formula; space group; case; theory; cell spin magnetic moment [μ_B]; max. atomic spin moment m_s [μ_B]
NiMoF6; R-3; neutral H interstitial, 32-atom cell; TASK; 1; 2.230